First-principles data

Within DD-PBE0, self-trapped holes (a peroxide at charge +2) in amorphous InGaZnO4 of low density (5.24 g/cm³) (mean over sites at the top of the valence band) (remark: a learned potential made the glass; not checked against measurements, and a related check on crystals missed) is found to have a (0/+2) charge transition level below the CBM of 2.41 eV and a (0/+2) charge transition level above the VBM of 1.35 eV.